HISS run on one added water molecule (whole or as two hydroxyls) in amorphous In-Ga-Zn oxide (In:Ga:Zn = 1:3:6), Fermi level at the conduction band minimum, against water vapour (remark: a learned potential made the glass; not checked against measurements, and a related check on crystals missed; without dispersion) finished: standard deviation over sites beside voids of the formation energy (charge 0, as two hydroxyls) = 0.46 eV, standard deviation over sites beside voids of the formation energy (charge 0, as a whole molecule) = 0.28 eV
HSE06 run on one extra H2O molecule (intact or dissociated into two OH groups) in a-InGaZnO₄ (cooling rate 270 K/ps), Fermi level at the conduction band minimum, against water vapour (remark: a learned potential made the glass; not checked against measurements, and a related check on crystals missed; without dispersion) finished: standard deviation over sites beside voids of the formation energy (charge 0, as two hydroxyls) = 0.28 eV, standard deviation over sites beside voids of the formation energy (charge 0, as a whole molecule) = 0.24 eV
DD-PBE0 run on incorporated water (one molecule, as H2O or two hydroxyls) in amorphous In-Ga-Zn-O with [In]:[Ga]:[Zn] = 2:1:3, Fermi level at the conduction band minimum, against water vapour (remark: a learned potential made the glass; not checked against measurements, and a related check on crystals missed; without dispersion) finished: standard deviation over sites beside voids of the formation energy (charge 0, as two hydroxyls) = 0.33 eV, standard deviation over sites beside voids of the formation energy (charge 0, as a whole molecule) = 0.36 eV
r²SCAN run on incorporated water (one molecule, as H2O or two hydroxyls) in amorphous In-Ga-Zn-O with [In]:[Ga]:[Zn] = 2:1:1, Fermi level at the conduction band minimum, against water vapour (remark: a learned potential made the glass; not checked against measurements, and a related check on crystals missed; without dispersion) finished: standard deviation over sites beside voids of the formation energy (charge 0, as two hydroxyls) = 0.24 eV, standard deviation over sites beside voids of the formation energy (charge 0, as a whole molecule) = 0.39 eV
DD-PBE0 run on one added water molecule (whole or as two hydroxyls) in amorphous In-Ga-Zn oxide (In:Ga:Zn = 2:1:2), Fermi level at the conduction band minimum, against water vapour (remark: a learned potential made the glass; not checked against measurements, and a related check on crystals missed; without dispersion) finished: standard deviation over sites beside voids of the formation energy (charge 0, as two hydroxyls) = 0.36 eV, standard deviation over sites beside voids of the formation energy (charge 0, as a whole molecule) = 0.25 eV
DD-PBE0 run on an interstitial N2 molecule in amorphous In-Zn oxide (In:Zn = 5:1), Fermi level at the conduction band minimum, against N2 gas (remark: a learned potential made the glass; not checked against measurements; without dispersion) finished: standard deviation of the energy of formation at charge 0 across sites neighbouring voids = 0.38 eV